formula  space group  method  computed band gap [eV]
NaRuOBr₄  C2/m, #12  r2SCAN+rVV10  0.00
Mg2In2S5  P-3m1  DD-RSH-CAM with spin-orbit coupling  2.67